{"compound": "CN-covered Mo(321)", "system": "periodic surface cell of 1.11 square nanometres", "method": "RPBE//rev-vdW-DF2", "mean formation energy per adsorbate (0.9 per nm², against CH4(g), NH3(g) and H2(g)) [eV]": 1.09, "mean formation energy per adsorbate (2.7 per nm², against CH4(g), NH3(g) and H2(g)) [eV]": 1.06, "mean formation energy per adsorbate (5.4 per nm², against CH4(g), NH3(g) and H2(g)) [eV]": 1.14, "mean formation energy per adsorbate (6.3 per nm², against CH4(g), NH3(g) and H2(g)) [eV]": 1.25, "mean formation energy per adsorbate (8.1 per nm², against CH4(g), NH3(g) and H2(g)) [eV]": 1.54, "mean formation energy per adsorbate (9.0 per nm², against CH4(g), NH3(g) and H2(g)) [eV]": 1.66}